Simulation summary

Crystal  Space group  Method  Result
LaCu2Ga2  P4/nmm  r²SCAN  (ρλ)_max (worst transport axis) 17.0 ×10⁻¹⁶ Ω m²
Y2Sc2Ga2O (yttrium scandium gallium oxide)  I4/mmm  r²SCAN  (ρλ)_max (worst transport axis) 91.2 ×10⁻¹⁶ Ω m²
V6MnAl intermetallic  Amm2  r²SCAN  (ρλ)_max (worst transport axis) 16.1 ×10⁻¹⁶ Ω m²; current spin polarization -22 %
YScS2 (yttrium scandium sulfide)  R-3m  r²SCAN  (ρλ)_max (worst transport axis) 10.5 ×10⁻¹⁶ Ω m²
Ta2Se (tantalum selenide)  P4/nmm  r²SCAN+rVV10  (ρλ)_max (worst transport axis) 30.7 ×10⁻¹⁶ Ω m²
GaVO2 (gallium vanadium oxide)  C2/m  r²SCAN+U  (ρλ)_max (worst transport axis) 467 ×10⁻¹⁶ Ω m²
ordered YTe0.5Se0.5  R3m  r²SCAN+rVV10  (ρλ)_max (worst transport axis) 219 ×10⁻¹⁶ Ω m²
CrTaSe5 (chromium tantalum selenide)  P21/m  r²SCAN+rVV10  (ρλ)_max (worst transport axis) 233 ×10⁻¹⁶ Ω m²; current spin polarization 10 %
CeIr5 intermetallic  P6/mmm  r²SCAN  (ρλ)_max (worst transport axis) 11.4 ×10⁻¹⁶ Ω m²; current spin polarization -7 %
YScTeS  R3m  r²SCAN  (ρλ)_max (worst transport axis) 194 ×10⁻¹⁶ Ω m²
Gd5Pb3  P63/mcm  r²SCAN  (ρλ)_max (worst transport axis) 161 ×10⁻¹⁶ Ω m²; current spin polarization 65 %
Cr3SiB4  Pmmm  r²SCAN  (ρλ)_max (worst transport axis) 34.9 ×10⁻¹⁶ Ω m²
Fe3Rh3Pt2 intermetallic  Pmmm  r²SCAN  (ρλ)_max (worst transport axis) 12.6 ×10⁻¹⁶ Ω m²; current spin polarization -8 %
Ba3AgPdO6 (barium silver palladium oxide)  R-3c  r²SCAN  (ρλ)_max (worst transport axis) 233 ×10⁻¹⁶ Ω m²; current spin polarization -100 %
BaMgGaGe2 (barium magnesium gallium germanide)  I-4m2  r²SCAN  (ρλ)_max (worst transport axis) 33.1 ×10⁻¹⁶ Ω m²
BaIr2 intermetallic  P6/mmm  r²SCAN  (ρλ)_max (worst transport axis) 145 ×10⁻¹⁶ Ω m²
Ba4BiBr3  Cmmm  r²SCAN+rVV10  (ρλ)_max (worst transport axis) 35.4 ×10⁻¹⁶ Ω m²
PtSeCl  P42/mmc  r²SCAN  (ρλ)_max (worst transport axis) 223 ×10⁻¹⁶ Ω m²
TiCoAs  Pnma  r²SCAN  (ρλ)_max (worst transport axis) 119 ×10⁻¹⁶ Ω m²
Sc2NiGe2  P4/mbm  r²SCAN  (ρλ)_max (worst transport axis) 31.3 ×10⁻¹⁶ Ω m²
SrRhPt intermetallic  Imma  r²SCAN  (ρλ)_max (worst transport axis) 16.1 ×10⁻¹⁶ Ω m²
MgAu2  Cmcm  r²SCAN  (ρλ)_max (worst transport axis) 13.0 ×10⁻¹⁶ Ω m²
La2NiZn intermetallic  P21/m  r²SCAN  (ρλ)_max (worst transport axis) 35.8 ×10⁻¹⁶ Ω m²
Sr2PdPtAl4 intermetallic  Amm2  r²SCAN  (ρλ)_max (worst transport axis) 22.4 ×10⁻¹⁶ Ω m²
Mg3Pd12Sb (magnesium palladium antimonide)  P4/mmm  r²SCAN  (ρλ)_max (worst transport axis) 20.1 ×10⁻¹⁶ Ω m²
Y3Mg3PtCuAu  P-6  r²SCAN  (ρλ)_max (worst transport axis) 19.5 ×10⁻¹⁶ Ω m²
HfNb2Mn intermetallic  Immm  r²SCAN  (ρλ)_max (worst transport axis) 14.0 ×10⁻¹⁶ Ω m²
CoNi2Zn8  Immm  r²SCAN  (ρλ)_max (worst transport axis) 38.4 ×10⁻¹⁶ Ω m²
Co2AlGe (cobalt aluminum germanide)  P4/mmm  r²SCAN  (ρλ)_max (worst transport axis) 13.1 ×10⁻¹⁶ Ω m²; current spin polarization 54 %
SrNi12B6 (strontium nickel boride)  R-3m  r²SCAN  (ρλ)_max (worst transport axis) 14.7 ×10⁻¹⁶ Ω m²
EuAuCd intermetallic  Pnma  r²SCAN  (ρλ)_max (worst transport axis) 32.2 ×10⁻¹⁶ Ω m²
SrMg4Ga2  Cmmm  r²SCAN  (ρλ)_max (worst transport axis) 15.7 ×10⁻¹⁶ Ω m²